Calculated properties

[B3LYP-D3(BJ)] HF/TFA (230 °C, 1000 Pa) (remark: the pressure is the additive's, beside 1,000 Pa of HF): energy of the helper-assisted saddle point on oxide = 0.26 eV